Ti2Ag (space group I4/mmm) by rev-vdW-DF2 => cell parameter a 2.915 Å, c lattice constant 11.945 Å; vs observed: a = 2.95 Å (MoSi2 type (C11b))
paraelectric antimony sulphoiodide (space group Pnma, orthorhombic) by vdW-DF-cx => bulk elastic modulus 23 GPa
CsCl-type TiOs by r2SCAN-L => formation energy per atom -0.77 eV atom⁻¹
tetragonal BiOCl (space group P4/nmm), on the r2SCAN+rVV10 structure by G0W0@r2SCAN => computed band gap E$_{g}$ 4.03 eV; vs observed: band gap 3.19 eV (indirect)